DFT results

[mBEEF] ordered Ta0.5Nb0.5P (Pc, monoclinic), Sb_P (next to 1 Nb and 5 Ta), 1 in 16 (remark: doubtful: it includes the strain energy of another functional's geometry): substitutional energy = 2.53 eV
[LDA] Al2Zn9Y3 (C2/m, monoclinic), Pb_Al, 1 in 4: mean density of states in a window of roughly ±0.4 eV centred on E_F = 0.458 states/eV per atom
[PET-MAD-S 1.6 (machine-learned potential)] TaW2 (C2/m): E_f = -0.07 eV atom⁻¹
[PET-OMat-S (machine-learned potential)] CdS (R3m, rhombohedral), Bi_S (site 3 of 3), 1 in 12: substitutional energy = 2.74 eV
[r2SCAN] Zr2AuAg3K4S8 (C2, monoclinic) (remark: doubtful): directional harmonic mean hole mass ⟨1/m_h*⟩⁻¹ = 0.794 m₀
[r2SCAN] NiPt3, (100) surface slab, about 8 Å thick, with Co for the outermost Ni: computed band gap = 0.00 eV
[SCAN+rVV10] Pt3PdK4Rb2Cs2Te8 (P1, triclinic) (remark: doubtful: it includes the strain energy of another functional's geometry): E_f = -0.93 eV atom⁻¹
[DD-r2SCANH] CrPO5 (Cc, monoclinic): computed largest energy gap near the Fermi level = 3.591 eV, computed HOMO-LUMO gap = 3.591 eV, maximum atom-resolved spin moment = 1.029 μB
[r2SCAN] Ir3Mg2Sb (P-3m1, trigonal), (10-10)-oriented surface, 7.7 Å film: avg. NN distance r_NN = 2.592 Å, slab thickness d between the centres of the outermost atoms = 6.558 Å, shortest interatomic distance = 2.520 Å
[r2SCAN+rVV10] MoOBr4 (I4, tetragonal), Cl_O, 1 in 5: substitutional energy = 2.07 eV
[r2SCAN+D3(BJ)] Mo3S5Te, two-dimensional structure (remark: doubtful): electron affinity = 3.80 eV
[DD-PBE0] Al2Ga3InP6 (C2, monoclinic), neutral P_i, 36-atom cell (remark: doubtful): computed largest energy gap near the Fermi level = 0.632 eV
[vdW-DF3-opt2] rock-salt InTe, Pt_In, 1 in 16 (remark: doubtful): substitutional energy = 0.43 eV
[PET-MAD-S 1.6 (machine-learned potential)] Nb2TaHfC4 (R3m, rhombohedral), (11-20)-oriented surface, 7.9 Å film: surface energy = 3.61 J/m2
[r2SCAN] BiIn3Te4 (I4/mmm, tetragonal), (100)-oriented surface, 15.6 Å film: WF = 4.31 eV
[r2SCAN] In3NiPt2La3 (P31m, trigonal), neutral V_Pt, 27-atom cell: mean outward displacement of first-shell atoms from the defect site = 0.030 Å, maximum change in position of a host atom = 0.043 Å
[r2SCAN] ZnTa2O6 (P42/mnm), Pb substituting for Ta, 1 in 8: a = 4.758 Å, lattice constant c = 9.287 Å, avg. dopant–NN distance (6 neighbors) = 2.146 Å, relative change in mean atomic volume = 1.863 %
[SCAN] LiTaO3 (Cmcm), (010) surface, 3.8 Å film: WF = 5.79 eV
[optB86b-vdW] In2Cu2Sb (C2/m, monoclinic), (100)-oriented surface, 17.2 Å film: WF = 4.19 eV
[HSE06] Sn3Mg4 (Immm, orthorhombic), (110)-oriented surface, 7.9 Å film (remark: doubtful): mean density of states in a window of roughly ±0.2 eV centred on E_F = 0.423 states/eV per atom
[PBEsol] Bi8Ag3Ca4 (P-4m2, tetragonal), neutral V_Bi (site 1 of 4), 30-atom cell: mean outward displacement of first-shell atoms from the defect site = -0.024 Å, maximum change in position of a host atom = 0.662 Å
[r2SCAN] Bi4Ba10O3 (I4/mmm, tetragonal), Pb_Bi (9-fold site), 1 in 8: substitutional energy = 0.63 eV
[r2SCAN] PtCo (P4/nmm, tetragonal), (101)-oriented surface, 10.0 Å film: computed band gap = 0.00 eV [observed: bulk PtCo (P4/mmm): band gap 0 eV (metallic, no gap)]
[r2SCAN] epsilon-FeSi-type NiSi, (001)-oriented surface, 6.7 Å film: WF = 4.68 eV [observed: NiSi (Pnma): work function 4.82 eV]